{"compound": "melt-quenched amorphous InGaZnO4 (quench rate 270 K/ps)", "system": "Ga atom (bonded to 4 O; 3.32 Å from the defect) at an O vacancy holding one H (charge +1; as H on metal; the missing O was bonded to 2 In, 1 Ga and 1 Zn; nearest metals Ga at 1.8 Å, Zn at 2.2 Å, In at 2.6 Å, In at 2.8 Å and Ga at 3.3 Å)", "method": "LAK on r2SCAN geometries", "remark": "such values missed their lab check; a learned potential made the glass", "quadrupole coupling C_Q of ⁷¹Ga [MHz]": 13.6}
{"compound": "amorphous In-Ga-Zn oxide (In:Ga:Zn = 1:1:4)", "system": "Ga atom (bonded to 5 O; 3.99 Å from the defect) at an O vacancy holding two H (charge 0; as two H on metals; the missing O was bonded to 1 Ga and 2 Zn; nearest metals Zn at 1.8 Å, Zn at 1.9 Å, Ga at 2.4 Å, Zn at 3.3 Å and Ga at 3.3 Å)", "method": "HSE06 on r2SCAN geometries", "remark": "such values missed their lab check; a learned potential made the glass", "quadrupole coupling C_Q of ⁷¹Ga [MHz]": -12.2}
{"compound": "a-InGaO (In:Ga = 1:2)", "system": "Ga atom (bonded to 4 O; 3.41 Å from the defect) at an O vacancy holding one H (charge -1; as H on metal; the missing O was bonded to 2 In and 2 Ga; nearest metals Ga at 1.9 Å, Ga at 2.4 Å, In at 2.5 Å, In at 2.6 Å and In at 2.7 Å)", "method": "LAK on r2SCAN geometries", "remark": "such values missed their lab check; a learned potential made the glass; metals trap two of the electrons, and in HSE06 such forms are almost never as stable as charge +1", "quadrupole coupling C_Q of ⁷¹Ga [MHz]": -11.4}
{"compound": "amorphous In-Ga-Zn oxide (In:Ga:Zn = 2:1:1)", "system": "Ga atom (bonded to 5 O at 1.84 to 2.20 Å), defect-free, quenched sample 6", "method": "HSE06 on r2SCAN geometries", "remark": "such values missed their lab check; a learned potential made the glass", "quadrupole coupling C_Q of ⁷¹Ga [MHz]": -8.4}
{"compound": "a-In–Ga–Zn–O with cation ratio In:Ga:Zn = 1:2:1", "system": "Ga atom (with a share of the trapped electrons; neighbours O at 1.90, 1.99, 2.00 and 2.20 Å; nearest metal Zn at 2.45 Å; 2.6 Å from the defect) at interstitial H (charge -1; as a hydroxyl; nearest metals Ga at 2.5 Å, Ga at 2.6 Å, Ga at 2.6 Å, Ga at 2.6 Å and In at 2.6 Å)", "method": "HSE06 on r2SCAN geometries", "remark": "such values missed their lab check; a learned potential made the glass; metals trap two of the electrons, and in HSE06 such forms are almost never as stable as charge +1", "quadrupole coupling C_Q of ⁷¹Ga [MHz]": -23.3, "field-gradient asymmetry η": 0.29}
{"compound": "a-In–Ga–Zn–O with cation ratio In:Ga:Zn = 4:2:3", "system": "Ga atom (bonded to 5 O; 3.56 Å from the defect) at interstitial H (charge -1; as H on metal; nearest metals Zn at 1.6 Å, Zn at 2.0 Å, Ga at 2.5 Å, In at 3.2 Å and In at 3.2 Å)", "method": "r²SCAN", "remark": "such values missed their lab check; a learned potential made the glass; usually not the lowest form at this charge; the sign means little, as η is near 1", "quadrupole coupling C_Q of ⁷¹Ga [MHz]": -6.0, "field-gradient asymmetry η": 0.96}
{"compound": "a-In–Ga–Zn–O with cation ratio In:Ga:Zn = 1:4:1", "system": "Ga atom (bonded to 6 O at 1.91 to 2.16 Å), defect-free, quenched sample 1", "method": "LAK on r2SCAN geometries", "remark": "such values missed their lab check; a learned potential made the glass", "quadrupole coupling C_Q of ⁷¹Ga [MHz]": -9.4}
{"compound": "amorphous Ga-Zn oxide (Ga:Zn = 5:1)", "system": "Ga atom (bonded to 4 O; 3.96 Å from the defect) at an O vacancy (charge 0; the missing O was bonded to 3 Ga; nearest metals Ga at 1.4 Å, Ga at 1.5 Å, Ga at 2.1 Å, Ga at 3.2 Å and Ga at 3.3 Å)", "method": "LAK on r2SCAN geometries", "remark": "such values missed their lab check; a learned potential made the glass", "quadrupole coupling C_Q of ⁷¹Ga [MHz]": -9.1}
{"compound": "a-GaZnO (Ga:Zn = 2:1)", "system": "Ga atom (bonded to 5 O; 3.88 Å from the defect) at an O vacancy (charge 0; the missing O was bonded to 3 Ga; nearest metals Ga at 1.4 Å, Ga at 1.6 Å, Ga at 2.3 Å, Zn at 3.2 Å and Ga at 3.3 Å)", "method": "LAK on r2SCAN geometries", "remark": "such values missed their lab check; a learned potential made the glass", "quadrupole coupling C_Q of ⁷¹Ga [MHz]": -16.4}
{"compound": "am-Ga2O3", "system": "Ga atom (bonded to 5 O; 2.41 Å from the defect) at an O vacancy (charge 0; the missing O was bonded to 3 Ga; nearest metals Ga at 1.3 Å, Ga at 1.7 Å, Ga at 2.4 Å, Ga at 3.3 Å and Ga at 3.7 Å)", "method": "HSE06 on r2SCAN geometries", "remark": "such values missed their lab check; a learned potential made the glass", "quadrupole coupling C_Q of ⁷¹Ga [MHz]": 11.6}
{"compound": "a-In–Ga–Zn–O with cation ratio In:Ga:Zn = 2:1:3", "system": "Ga atom (bonded to 4 O; to 5 O without the defect; 2.28 Å from the defect) at an O vacancy holding one H (charge +1; as H on metal; the missing O was bonded to 1 In, 2 Ga and 1 Zn; nearest metals Ga at 1.8 Å, Zn at 2.0 Å, Ga at 2.3 Å, In at 2.6 Å and In at 3.3 Å)", "method": "HSE06 on r2SCAN geometries", "remark": "such values missed their lab check; a learned potential made the glass", "quadrupole coupling C_Q of ⁷¹Ga [MHz]": -28.5}
{"compound": "a-In–Ga–Zn–O with cation ratio In:Ga:Zn = 1:3:2", "system": "Ga atom (bonded to 5 O; 2.62 Å from the defect) at an O vacancy holding two H (charge +2; as one H on metal and a hydroxyl; the missing O was bonded to 2 In, 1 Ga and 1 Zn; nearest metals Ga at 1.7 Å, In at 2.2 Å, Zn at 2.6 Å, In at 2.7 Å and Ga at 3.7 Å)", "method": "r²SCAN", "remark": "such values missed their lab check; a learned potential made the glass", "quadrupole coupling C_Q of ⁷¹Ga [MHz]": 16.2, "field-gradient asymmetry η": 0.65}
{"compound": "amorphous Ga-Zn oxide (Ga:Zn = 1:2)", "system": "Ga atom (bonded to 4 O; 3.77 Å from the defect) at an O vacancy (charge +2; the missing O was bonded to 1 Ga and 3 Zn; nearest metals Ga at 2.1 Å, Zn at 2.2 Å, Zn at 2.4 Å, Zn at 3.1 Å and Zn at 3.1 Å)", "method": "HSE06 on r2SCAN geometries", "remark": "such values missed their lab check; a learned potential made the glass", "quadrupole coupling C_Q of ⁷¹Ga [MHz]": 21.7}
{"compound": "amorphous In-Ga oxide (In:Ga = 1:1)", "system": "Ga atom (bonded to 4 O; 3.95 Å from the defect) at an O vacancy holding two H (charge 0; as two H on metals; the missing O was bonded to 1 In and 2 Ga; nearest metals Ga at 1.9 Å, Ga at 2.0 Å, In at 2.2 Å, In at 3.5 Å and Ga at 3.7 Å)", "method": "HSE06 on r2SCAN geometries", "remark": "such values missed their lab check; a learned potential made the glass", "quadrupole coupling C_Q of ⁷¹Ga [MHz]": 8.8}
{"compound": "a-In–Ga–Zn–O with cation ratio In:Ga:Zn = 1:3:6", "system": "Ga atom (bonded to 4 O at 1.80 to 1.90 Å), defect-free, quenched sample 4", "method": "r²SCAN", "remark": "such values missed their lab check; a learned potential made the glass", "quadrupole coupling C_Q of ⁷¹Ga [MHz]": -14.0, "field-gradient asymmetry η": 0.61}
{"compound": "amorphous In-Ga-Zn oxide (In:Ga:Zn = 3:1:1)", "system": "Ga atom (bonded to 5 O; to 4 O without the defect; 3.65 Å from the defect) at an O vacancy (charge +2; the missing O was bonded to 1 In and 2 Ga; nearest metals Ga at 2.0 Å, In at 2.1 Å, Ga at 2.3 Å, Zn at 2.7 Å and In at 3.4 Å)", "method": "LAK on r2SCAN geometries", "remark": "such values missed their lab check; a learned potential made the glass", "quadrupole coupling C_Q of ⁷¹Ga [MHz]": 16.8}
{"compound": "a-GaZnO (Ga:Zn = 1:1)", "system": "Ga atom (bonded to 4 O; 3.44 Å from the defect) at an O vacancy holding one H (charge -1; as H on metal; the missing O was bonded to 2 Ga and 2 Zn; nearest metals Zn at 1.9 Å, Ga at 2.1 Å, Ga at 2.1 Å, Zn at 2.2 Å and Zn at 3.2 Å)", "method": "LAK on r2SCAN geometries", "remark": "such values missed their lab check; a learned potential made the glass; metals trap two of the electrons, and in HSE06 such forms are almost never as stable as charge +1", "quadrupole coupling C_Q of ⁷¹Ga [MHz]": 16.0}
{"compound": "a-In–Ga–Zn–O with cation ratio In:Ga:Zn = 3:2:1", "system": "Ga atom (bonded to 5 O; 3.97 Å from the defect) at an O vacancy holding two H (charge 0; as two H on metals; the missing O was bonded to 2 In and 1 Zn; nearest metals In at 2.0 Å, Zn at 2.3 Å, In at 2.4 Å, Ga at 2.8 Å and Ga at 3.4 Å)", "method": "HSE06 on r2SCAN geometries", "remark": "such values missed their lab check; a learned potential made the glass", "quadrupole coupling C_Q of ⁷¹Ga [MHz]": 12.4}
{"compound": "amorphous In-Ga oxide (In:Ga = 2:1)", "system": "Ga atom (bonded to 4 O; 3.58 Å from the defect) at an O vacancy (charge 0; the missing O was bonded to 3 In and 1 Ga; nearest metals In at 1.7 Å, In at 2.0 Å, Ga at 2.2 Å, In at 2.7 Å and Ga at 3.3 Å)", "method": "HSE06 on r2SCAN geometries", "remark": "such values missed their lab check; a learned potential made the glass; includes a lasting rearrangement of the glass", "quadrupole coupling C_Q of ⁷¹Ga [MHz]": 23.6}
{"compound": "a-InGaO (In:Ga = 3:1)", "system": "Ga atom (bonded to 4 O; 3.76 Å from the defect) at an O vacancy (charge 0; the missing O was bonded to 3 In; nearest metals In at 1.8 Å, In at 2.2 Å, In at 2.3 Å, In at 2.8 Å and Ga at 3.8 Å)", "method": "LAK on r2SCAN geometries", "remark": "such values missed their lab check; a learned potential made the glass", "quadrupole coupling C_Q of ⁷¹Ga [MHz]": 20.2}
{"compound": "a-In–Ga–Zn–O with cation ratio In:Ga:Zn = 5:1:6", "system": "Ga atom (bonded to 4 O; 2.57 Å from the defect) at an O vacancy holding two H (charge +2; as one H on metal and a hydroxyl; the missing O was bonded to 3 In; nearest metals In at 2.0 Å, In at 2.3 Å, In at 2.6 Å, In at 2.9 Å and In at 3.3 Å)", "method": "LAK on r2SCAN geometries", "remark": "such values missed their lab check; a learned potential made the glass", "quadrupole coupling C_Q of ⁷¹Ga [MHz]": 21.4}
{"compound": "amorphous In-Ga-Zn oxide (In:Ga:Zn = 1:1:2)", "system": "Ga atom (bonded to 4 O at 1.82 to 1.88 Å), defect-free, quenched sample 4", "method": "LAK on r2SCAN geometries", "remark": "such values missed their lab check; a learned potential made the glass", "quadrupole coupling C_Q of ⁷¹Ga [MHz]": -14.3}
{"compound": "a-In–Ga–Zn–O with cation ratio In:Ga:Zn = 2:2:1", "system": "Ga atom (with a share of the trapped electrons; neighbours O at 1.84, 1.92 and 2.02 Å; nearest metal In at 2.64 Å; 3.41 Å from the defect) at interstitial H (charge -1; as a hydroxyl; nearest metals Ga at 2.7 Å, In at 2.7 Å, In at 2.8 Å, In at 2.9 Å and In at 3.1 Å)", "method": "HSE06 on r2SCAN geometries", "remark": "such values missed their lab check; a learned potential made the glass; metals trap two of the electrons, and in HSE06 such forms are almost never as stable as charge +1; the sign means little, as η is near 1", "quadrupole coupling C_Q of ⁷¹Ga [MHz]": 27.1, "field-gradient asymmetry η": 0.88}